| Formula | Symmetry | Method | Magnetic moment per atom [μB/atom] |
|---|---|---|---|
| Nb₄AlGeC₂ | P6̄m2, #187 | r2SCAN | 0.00 |